compound  case  method  remark  min. Xe-F bond distance [Å]  largest bond length d(Xe–F) [Å]  height along the surface normal, measured from the adsorbate-free slab's topmost heavy atom [Å]
pristine GaN (101̄0) facet  Xe atom (bonded to 2 F) of intact adsorbed XeF2, at a coverage of 1.01/nm²  r2SCAN+rVV10  at best metastable, as a reacted form is lower  1.99  2.21  2.7